With r²SCAN+U, we obtain for GaAl₂VO₆ [R3] (at 600 K) a lattice thermal conductivity of 5.8 W/(m K), an isotopically pure lattice thermal conductivity of 5.8 W/(m K), a lattice thermal conductivity in 100 nm grains of 4.6 W/(m K), a lattice thermal diffusivity of 1.4 mm²/s, an isochoric heat capacity of 4.07 MJ/(m³ K) and a heat capacity weighted anharmonic linewidth percent of frequency of 3.3.
With r²SCAN+U, we obtain for potassium tetrafluorocobaltate(II) (K₂CoF₄) [C2/m] (at 300 K) a lattice thermal conductivity of 2.0 W/(m K), an isotopically pure lattice thermal conductivity of 2.0 W/(m K), a lattice thermal conductivity in 100 nm grains of 1.7 W/(m K), a lattice thermal diffusivity of 0.80 mm²/s, an isochoric heat capacity of 2.44 MJ/(m³ K) and a heat capacity weighted anharmonic linewidth percent of frequency of 7.2.